First-principles data

At the r²SCAN+rVV10 level, a free-standing (-111) film of 5 cation layers cut from monoclinic (P21/c) ZrO2 (at -1.5% biaxial strain, bare) (remark: not checked against measurements) shows a mean bond length in cation layer 1 (counted from the surface, mean of both faces) of 2.111 Å, a mean bond length in cation layer 2 (counted from the surface, mean of both faces) of 2.132 Å and a mean bond length in cation layer 3 (counted from the surface, mean of both faces) of 2.132 Å.

At the r²SCAN+rVV10 level, a free-standing (101) film of 8 cation layers cut from polar orthorhombic (Pca21) Hf0.5Zr0.5O2 (polar axis c, Hf and Zr in alternate planes, with 2 H2O taken up on each face and 1 × (H⁺ taken off on the positive face and H⁺ added on the negative face) per 37 Å² cell) (remark: not checked against measurements) shows a mean bond length in cation layer 1 (counted from the polarization's positive face) of 2.066 Å, a mean bond length in cation layer 2 (counted from the polarization's positive face) of 2.140 Å, a mean bond length in cation layer 3 (counted from the polarization's positive face) of 2.140 Å, a mean bond length in cation layer 4 (counted from the polarization's positive face) of 2.140 Å, a mean bond length in cation layer 5 (counted from the polarization's positive face) of 2.140 Å and a mean bond length in cation layer 6 (counted from the polarization's positive face) of 2.139 Å.

At the r²SCAN+rVV10 level, a t-HfO2 (110) slab in vacuum (P42/nmc, 6 cation layers) (2 adsorbed H2O per face per 26 Å² surface unit cell, indices based on a 3.6 × 3.6 × 5.2 Å unit cell) (remark: not checked against measurements; it may have no barrier to the lower form; only metastable) shows a mean bond length in cation layer 1 (counted from the surface, mean of both faces) of 2.183 Å, a mean bond length in cation layer 2 (counted from the surface, mean of both faces) of 2.122 Å and a mean bond length in cation layer 3 (counted from the surface, mean of both faces) of 2.148 Å.